Calculated properties

formula	symmetry	functional	remark	result
SnZnSeTe	P63mc	rev-vdW-DF2	-	electron effective mass 0.09 electron masses
Fe-Ir-Al compound FeIr₄Al₃	P4/mmm	DFT-PBEsol	without LO-TO splitting	highest zone-center phonon 412 cm⁻¹
Sc-Pt-Cu compound Sc₃PtCu₂	P4/mmm	MACE-MPA-0 (machine-learned potential)	-	shear modulus (Hill average) 44.58 GPa; Young's modulus (Hill average) 115.6 GPa; elastic constant C11 140.8 GPa; elastic constant C12 72.13 GPa; elastic constant C13 67.71 GPa; elastic constant C33 157.4 GPa
Ba₂CoOsO₆ (barium cobalt osmium oxide)	Fm3̄m	SevenNet-0 (machine-learned potential)	-	volume 14 Å³ per atom